When TiIrO<sub>4</sub>(010) (Cmmm, no. 65) (9.7 Å thick layer) is calculated with DFT-PBEsol, the surface energy is 1.0 J/m².
We ran DFT (LDA) on cubic platinum dibismuthide(001) (13.4 Å thick layer) (remark: doubtful: it includes the strain energy of another functional's geometry) and found that its surface energy is 0.7 J/m².
We ran DFT (LDA) on gamma-lithium aluminate(001) (14.1 Å thick layer) (remark: doubtful: it includes the strain energy of another functional's geometry) and found that its surface energy is 1.8 J/m².
When ZrTiSi<sub>2</sub>(010) (P2<sub>1</sub>/m, no. 11) (3.7 Å thick layer) is calculated with MACE-MPA-0 (machine-learned potential), the surface energy is 1.8 J/m².
We ran MACE-MPA-0 (machine-learned potential) on HfTi<sub>5</sub>N<sub>6</sub>(100) (C2/m, no. 12) (13.6 Å thick layer) and found that its surface energy is 2.5 J/m².
When the (010) surface of MgV2O6 (C2/m) (6.9 Å film) is calculated with PET-OMAD-S (machine-learned potential), the surface energy is 0.5 J/m².
We ran DFT-PBEsol on silicon ditelluride(110) (I-42d, no. 122) (11.1 Å thick layer) and found that its surface energy is 0.5 J/m².
We ran DFT-PBE on Ba<sub>2</sub>LaTaO<sub>6</sub>(010) (C2/m, no. 12) (12.1 Å thick layer) and found that its surface energy is 1.1 J/m².